Simulation summary

A Ta atom occupying a Hf lattice site neighboring the O self-interstitial in hafnium zirconate (HfZrO₄) (space group Pc) (polar orthorhombic phase, Hf and Zr in alternate (001) planes, charge -1, atom: Hf with 8 O at 2.05 to 2.36 Å, 4.2 Å from the defect) was studied in PBEsol ΔSCF on r²SCAN geometries (remark: such values missed their lab check, which had only other elements; the frozen core may make Hf's shifts 10 to 20% too large), where its ΔE_B(Hf 4f) relative to the perfect crystal equals -0.08 eV. Within PBEsol ΔSCF on HSE06 geometries, a Hf atom (bonded to 6 O at 2.00 to 2.31 Å and 1 F at 2.66 Å; bonded to the added F; 3.1 Å into the amorphous HfO2 from the interface) at an O vacancy with added F (charge +1; 0.5 Å into the amorphous HfO2 from the interface) in a stack of (001)Si/HfO₂ structure (remark: atoms' shifts narrowly missed their lab check; one small model of the interface; a final state kept from drawing electrons into an empty level; the frozen core made Hf's shifts 21% too large in test molecules) is found to have a Hf 4f binding energy shift with respect to the same atom without the defect of 0.12 eV, an initial-state Hf 4f binding energy shift relative to the same atom in the defect-free structure of 0.03 eV and a contribution of final-state screening to the hafnium 4f XPS shift compared with the same atom without the defect of 0.09 eV. Within HSE06 ΔSCF on r²SCAN geometries, a Hf atom occupying an Al lattice site neighboring a N vacancy in wurtzite aluminium nitride (space group P6₃mc) (charge -2, atom: Hf with 4 N at 2.13 to 2.94 Å and 3 Al at 2.70 to 2.76 Å, part of the defect) (remark: such values missed their lab check, which had only other elements; the frozen core may make Hf's shifts 10 to 20% too large) is found to have a Hf 4f XPS chemical shift vs. Hf on the Al site (q = +1) of -3.75 eV. Within PBEsol ΔSCF on HSE06 geometries, a Hf atom (bonded to 6 O at 1.95 to 2.47 Å; 2.5 Å from the defect's centre; 0.6 Å into the amorphous HfO2 from the SiO2/HfO2 interface nearest the channel's upper face) at an O vacancy (charge 0; 1.6 Å into the amorphous HfO2 from the SiO2/HfO2 interface nearest the channel's upper face) in a stack of HfO₂/SiO₂/Si(001) (remark: atoms' shifts narrowly missed their lab check; one small model of the interface; atoms move off their sites; the defect has rebonded away from its first site; a final state kept from drawing electrons into an empty level; the frozen core made Hf's shifts 21% too large in test molecules) is found to have a Hf 4f XPS peak shift toward higher binding energy from the average position inside the amorphous HfO₂ before the defect is introduced of -0.34 eV, a ΔE_init(Hf 4f) relative to the mean binding energy inside defect-free a-HfO₂ of -0.40 eV and a ΔBE(Hf 4f), final-state component, w.r.t. avg. BE inside defect-free a-HfO₂ of 0.06 eV. An Al atom occupying a Si lattice site neighboring an O vacancy in hafnium(IV) silicate (HfSiO₄) (space group I4₁/amd) (charge +1, atom: Hf with 7 O at 2.00 to 2.26 Å, 2.3 Å from the defect) was studied in HSE06 ΔSCF on r²SCAN geometries (remark: such values missed their lab check, which had only other elements; the frozen core may make Hf's shifts 10 to 20% too large), where its ΔE_B(Hf 4f) relative to the perfect crystal equals 0.61 eV. Within HSE06 ΔSCF, a Hf atom (bonded to 6 O at 1.91 to 2.41 Å; 4.2 Å from the defect's centre; 4.1 Å into the amorphous HfO2 from the interface) at an O vacancy with added H (charge +3; 5.1 Å into the amorphous HfO2 from the interface) in a stack of amorphous InGaZn₄O₇ with an amorphous HfO₂ overlayer (remark: atoms' shifts narrowly missed their lab check; one small model of the interface; includes a wider rearrangement of the stack; atoms move off their sites; the passivant doesn't stay bonded at the defect; the defect has rebonded away from its first site; the frozen core made Hf's shifts 21% too large in test molecules) is found to have a Hf 4f XPS peak shift toward higher binding energy from the average position inside the amorphous HfO₂ before the defect is introduced of 0.41 eV. Within PBEsol ΔSCF on HSE06 geometries, a Hf atom (bonded to 6 O at 2.02 to 2.35 Å; bonded to the added O; 0.5 Å into the amorphous HfO2 from the interface) at interstitial O (charge 0; 0.5 Å into the amorphous HfO2 from the interface) in a stack of amorphous InGaZnO₄ with an amorphous HfO₂ overlayer (remark: atoms' shifts narrowly missed their lab check; one small model of the interface; the frozen core made Hf's shifts 21% too large in test molecules) is found to have a Hf 4f XPS peak shift toward higher binding energy from the average position inside the amorphous HfO₂ before the defect is introduced of 0.36 eV, a ΔE_init(Hf 4f) relative to the mean binding energy inside defect-free a-HfO₂ of 0.36 eV and a ΔBE(Hf 4f), final-state component, w.r.t. avg. BE inside defect-free a-HfO₂ of 0.00 eV. A Hf atom (bonded to 1 N at 2.01 Å and 6 O at 2.10 to 2.38 Å; bonded to the added N; 2.9 Å into the orthorhombic Hf0.5Zr0.5O2 from the electrode's outer plane that the polarization points towards) at N on O's site (4.0 Å into the orthorhombic Hf0.5Zr0.5O2 from the electrode's outer plane that the polarization points towards) in a stack of orthorhombic Hf0.5Zr0.5O2 between TiN(111) electrodes with 5.6 more O per nm² was studied in r²SCAN ΔSCF (remark: atoms' shifts narrowly missed their lab check; one small model of the interface; the oxide has a head-to-head domain wall; without the defect, a final state screened by an electron from the metal, up to 1 eV under the poorly screened one; a final state screened by an electron from the metal, up to 1 eV under the poorly screened one; the frozen core made Hf's shifts 21% too large in test molecules), where its Hf 4f binding energy shift with respect to the same atom without the defect equals -0.12 eV. Within r²SCAN ΔSCF on HSE06 geometries, a Hf atom (bonded to 7 O at 1.99 to 2.50 Å; 2.9 Å from the defect's centre; 1.0 Å into the amorphous HfO2 from the interface) at interstitial H (charge +1; 0.6 Å into the amorphous HfO2 from the interface) in a stack of amorphous HfO2 on amorphous Al2O3 (remark: atoms' shifts narrowly missed their lab check; one small model of the interface; includes a wider rearrangement of the stack; the frozen core made Hf's shifts 21% too large in test molecules) is found to have a Hf 4f binding energy shift with respect to the same atom without the defect of 0.22 eV. A Hf atom occupying a La lattice site neighboring a Zr atom occupying a La lattice site in A-type lanthanum sesquioxide (charge 0, on the O site with 4 La at 2.37 to 2.45 Å, atom: Hf with 6 O at 2.08 to 2.17 Å, part of the defect) was studied in r²SCAN ΔSCF (remark: such values missed their lab check, which had only other elements; the frozen core may make Hf's shifts 10 to 20% too large), where its Hf 4f XPS chemical shift vs. Hf on the La site (q = +1) equals -0.46 eV, its initial-state term of ΔE_B(Hf 4f) (reference: Hf on the La site, defect charge +1) equals -0.20 eV and its core-hole screening contribution to the Hf 4f binding-energy shift with respect to substitutional Hf_La with charge +1 equals -0.26 eV. Within PBEsol ΔSCF on HSE06+D3(BJ) geometries, a Hf atom (bonded to 5 O at 1.94 to 2.56 Å and 1 S at 2.93 Å; 2.0 Å from the defect's centre; 1.4 Å into the amorphous HfO2 from the interface) at an O dangling bond (backed by two Hf) (charge -1; 1.2 Å into the amorphous HfO2 from the interface) in a stack of amorphous HfO₂ on single-layer WS₂ (remark: atoms' shifts narrowly missed their lab check; one small model of the interface; the frozen core made Hf's shifts 21% too large in test molecules) is found to have a Hf 4f binding energy shift with respect to the same atom without the defect of -0.64 eV, an initial-state Hf 4f binding energy shift relative to the same atom in the defect-free structure of -0.64 eV and a contribution of final-state screening to the hafnium 4f XPS shift compared with the same atom without the defect of 0.00 eV. A Hf atom (bonded to 5 O at 2.02 to 2.19 Å, 1 F at 2.24 Å and 1 N at 2.70 Å; bonded to the added F; 2.7 Å into the amorphous HfO2 from the electrode's outer plane) at interstitial F (1.7 Å into the amorphous HfO2 from the electrode's outer plane) in a stack of amorphous HfO2 between TiN(001) electrodes was studied in PBEsol ΔSCF on r²SCAN geometries (remark: atoms' shifts narrowly missed their lab check; one small model of the interface; the stack has a lower, rebuilt form; includes a wider rearrangement of the stack; atoms move off their sites; without the defect, a final state screened by an electron from the metal, up to 1 eV under the poorly screened one; a final state screened by an electron from the metal, up to 1 eV under the poorly screened one; the frozen core made Hf's shifts 21% too large in test molecules), where its Hf 4f binding energy shift with respect to the same atom without the defect equals 1.22 eV, its initial-state Hf 4f binding energy shift relative to the same atom in the defect-free structure equals 0.98 eV and its contribution of final-state screening to the hafnium 4f XPS shift compared with the same atom without the defect equals 0.24 eV.